According to HSE06, SrPt2Al9 in P6/mmm (fixed SrCo2Al9 cell) has a DOS near E_F (about ±0.4 eV) of 0.277 states/eV per atom. According to r2SCAN, Mg3Sr3As4P2 in P-62m (remark: doubtful: the cells may differ in a second way, such as a distortion that only some of them made, so their differences needn't come from the stated change) has a DOS near E_F (about ±0.4 eV) of 0.158 states/eV per atom. According to optPBE-vdW, ordered Hf1.25Zr0.75S in Cm has a DOS near E_F (about ±0.4 eV) of 0.361 states/eV per atom and an E_mix (ref. Zr2S and Hf2S, both P-3m1) of 0.088 meV per atom. At the r2SCAN+D3(BJ) level, Ag3PdAl3 in I4mm shows a DOS near E_F (about ±0.4 eV) of 0.259 states/eV per atom. According to AM05, Hf3ZrMo6Cr2 in R3m has a DOS near E_F (about ±0.4 eV) of 0.654 states/eV per atom. At the HSE06+D3(BJ) level, Zr3S2 in I4/mmm shows a DOS near E_F (about ±0.4 eV) of 0.336 states/eV per atom. At the r2SCAN level, antiperovskite La3AlC shows a DOS near E_F (about ±0.4 eV) of 0.684 states/eV per atom. According to r2SCAN+D3(BJ), HgSbP in P3m1 has a DOS near E_F (about ±0.4 eV) of 0.120 states/eV per atom and an ω_max(Γ) of the simulation cell of 356.5 1/cm.